First-principles data

ωB97M-V/SMD//B3LYP-D4 gives neutral Ge–Sn bond hydrolysis in GeF<sub>3</sub>–SnH<sub>3</sub> (GeSn cluster model) in water (3 additional explicit water molecules, pure water, associative mechanism) (remark: this method missed its lab check; in ωB97M-V/SMD it lies below a neighboring minimum, so is no barrier from that side) a Gibbs energy of the first transition state relative to the separated reactants (2 Ge-O bonds form, 25 °C) of 36.9 kJ/mol.

PBE0-D3(BJ)/SMD//B3LYP-D4 predicts that the aqueous cleavage of the Si-N bond of SiF3-NH2 (a cluster model of silicon nitride) by HF2⁻ (3 further explicit waters, etchant at 1 mol/L, associative path) (remark: this method missed its lab check; no saddle was found, so a constrained structure stands in for it) has a ΔG‡(TS1) vs. separated reactants (Si–F formation, 25 °C) of 31.7 kJ mol⁻¹.

ωB97M-V/SMD//B3LYP-D4 predicts that Si–Si bond cleavage by water in the Si cluster model SiH<sub>2</sub>(OH)-SiF<sub>3</sub> in the aqueous phase (3 additional explicit water molecules, pure water, associative mechanism) (remark: this method missed its lab check; in ωB97M-V/SMD it lies below a neighboring minimum, so is no barrier from that side; the vibrations don't confirm a saddle) has a ΔG‡(TS1) vs. separated reactants (Si–O formation, 25 °C) of 22.3 kJ mol⁻¹.

ωB97M-V/C-PCM//B3LYP-D4 predicts that the aqueous cleavage of the Si-O bond of Si(CH2Cl)(OH)2-OSiH3 (a cluster model of a low-k film or a silane's monolayer) by water (helped by H3PO4) (3 further explicit waters, etchant at 1 mol/L, associative path) (remark: this method missed its lab check; in ωB97M-V/SMD it lies below a neighboring minimum, so is no barrier from that side) has a Gibbs free energy of the first transition state (Si-O bond formation and H transfer) relative to the separated reactants at 25 °C of 89.1 kJ mol⁻¹ and a free-energy change from the separated reactants to the second transition state (Si–O bond scission accompanied by hydrogen transfer) at 25 °C of 91.0 kJ mol⁻¹.

LC-ωPBE-D3(BJ)/SMD//B3LYP-D4 predicts that the reaction of the F⁻ anion with SiF<sub>3</sub>–OSi(OH)<sub>2</sub>F (model compound for SiO<sub>2</sub>) that cleaves the Si–O linkage in water (3 additional explicit water molecules, 1 M etchant, associative mechanism) (remark: this method missed its lab check; no saddle was found, so a constrained structure stands in for it; in ωB97M-V/SMD it lies below a neighboring minimum, so is no barrier from that side) has a ΔG‡(TS1) vs. separated reactants (Si–F formation, 25 °C) of 8.6 kJ mol⁻¹.

ωB97M-V/C-PCM//B3LYP-D4 gives neutral B–N bond hydrolysis in B(OH)<sub>2</sub>–NHSiH<sub>3</sub> (SiBN cluster model) in water (3 additional explicit water molecules, pure water, associative mechanism) (remark: this method missed its lab check; in ωB97M-V/SMD it lies below a neighboring minimum, so is no barrier from that side) a ΔG‡(TS1) vs. separated reactants (B–O formation, 25 °C) of 68.6 kJ mol⁻¹.

LC-ωPBE-D3(BJ)/SMD//B3LYP-D4 gives the reaction of the F⁻ anion with SiHF<sub>2</sub>–GeH<sub>3</sub> (model compound for SiGe) that cleaves the Si–Ge linkage in water (3 additional explicit water molecules, 1 M etchant, associative mechanism) (remark: this method missed its lab check; no saddle was found, so a constrained structure stands in for it; in ωB97M-V/SMD it lies below a neighboring minimum, so is no barrier from that side) a ΔG‡(TS1) vs. separated reactants (Si–F formation, 25 °C) of 28.8 kJ mol⁻¹.

r2SCAN-D4/SMD//B3LYP-D4 predicts that Si–Ge bond cleavage in Si(GeH<sub>3</sub>)F<sub>2</sub>-GeH<sub>3</sub> (a cluster model of SiGe) by HF<sub>2</sub>⁻ in aqueous solution (3 additional explicit water molecules, 1 M etchant, associative mechanism) (remark: this method missed its lab check; in ωB97M-V/SMD it lies below a neighboring minimum, so is no barrier from that side) has a ΔG‡(TS1) vs. separated reactants (Si–F formation, 25 °C) of 19.8 kJ mol⁻¹.

PBE0-D3(BJ)/SMD//B3LYP-D4 predicts that the reaction of aqueous OH⁻ with Si(SiH<sub>3</sub>)<sub>3</sub>-F (a cluster model of Si after halogen etching) that breaks the Si-F bond (no further explicit waters, etchant at 1 mol/L, associative path) (remark: this method missed its lab check; no saddle was found, so a constrained structure stands in for it; with so few waters the separated reactants lie too high, so the etchant seems too reactive) has a ΔG‡(TS1) vs. separated reactants (Si–O formation, 25 °C) of 23.3 kJ mol⁻¹.

ωB97M-V/C-PCM//B3LYP-D4 predicts that the aqueous cleavage of the Si-Si bond of Si(SiH3)F2-SiH3 (a cluster model of silicon) by OH⁻ with N(CH3)4⁺ (3 further explicit waters, etchant at 1 mol/L, its parts already together, associative path) (remark: this method missed its lab check; in ωB97M-V/SMD it lies below a neighboring minimum, so is no barrier from that side) has a ΔG‡(TS1) relative to separated reactants (Si–O formation + 2 H transfers, 25 °C) of 22.3 kJ mol⁻¹.

r2SCAN-D4/SMD//B3LYP-D4 gives Si–Si scission by HF(aq) at SiHF-Si in a Si(100) cluster model (edge site, H-terminated Si10 cage) (3 additional explicit water molecules, 1 M etchant, associative mechanism) (remark: this method missed its lab check; in ωB97M-V/SMD it lies below a neighboring minimum, so is no barrier from that side) a Gibbs free energy of the first transition state (Si-F bond formation and H transfer) relative to the separated reactants at 25 °C of 30.4 kJ mol⁻¹ and a Gibbs energy ΔG of transition state 3 (hydrogen transfer step) with respect to infinitely separated reactants at 25 °C of 54.3 kJ mol⁻¹.

ωB97M-V/C-PCM//B3LYP-D4 gives the aqueous cleavage of the Ge-H bond of Ge(SiH3)2F-H (a cluster model of SiGe) by HF (3 further explicit waters, etchant at 1 mol/L, associative path) (remark: this method missed its lab check; in ωB97M-V/SMD it lies below a neighboring minimum, so is no barrier from that side) a Gibbs free energy of the first transition state (Ge-F bond formation and H transfer) relative to the separated reactants at 25 °C of 46.6 kJ mol⁻¹.

PBE0-D3(BJ)/SMD//B3LYP-D4 gives the aqueous cleavage of the Ge-O bond of GeH2(GeH3)-OH (a cluster model of germanium) by H2O2 (keeping its O-O bond) (3 additional explicit water molecules, 1 M etchant, associative mechanism) (remark: this method missed its lab check; in ωB97M-V/SMD it lies below a neighboring minimum, so is no barrier from that side) a ΔG‡(TS1) relative to separated reactants (Ge–O formation + 2 H transfers, 25 °C) of 88.6 kJ mol⁻¹ and a Gibbs free energy of TS2 (Ge–O bond cleavage with 2 H transfers) relative to the separated reactants at 25 °C of 89.0 kJ mol⁻¹.

ωB97M-V/SMD//B3LYP-D4 gives HF<sub>2</sub>⁻-induced Si–O bond breaking in the oxidized-SiGe model compound SiF<sub>3</sub>-OGe(OH)<sub>3</sub> in water (3 additional explicit water molecules, 1 M etchant, associative mechanism) (remark: this method missed its lab check; no saddle was found, so a constrained structure stands in for it) a ΔG‡(TS1) vs. separated reactants (Si–F formation, 25 °C) of 14.9 kJ mol⁻¹.

LC-ωPBE-D3(BJ)/SMD//B3LYP-D4 predicts that the aqueous cleavage of the Si-H bond of Si(OSiH3)3-H (a cluster model of silicon's native oxide) by F⁻ (3 additional explicit water molecules, 1 M etchant, associative mechanism) (remark: this method missed its lab check; in ωB97M-V/SMD it lies below a neighboring minimum, so is no barrier from that side) has a ΔG‡(TS1) vs. separated reactants (Si–F formation, 25 °C) of 48.5 kJ mol⁻¹.

PBE0-D3(BJ)/SMD//B3LYP-D4 predicts that the aqueous-phase hydrolysis of the Si-N linkage by H<sub>3</sub>O⁺ in the Si(OH)<sub>3</sub>-NHSi(CH<sub>3</sub>)<sub>3</sub> cluster representing SiCN (3 additional explicit water molecules, 1 M etchant, associative mechanism) (remark: this method missed its lab check; the vibrations don't confirm a saddle) has a ΔG‡(TS1) vs. separated reactants (Si–O formation, 25 °C) of 26.9 kJ mol⁻¹.